DFT results

r2SCAN predicts that the (111) face of Ti5Ni8Al3 (space group Pm-3m, cubic) (spin-paired calculation) has a surface energy σ of 2.16 J m⁻².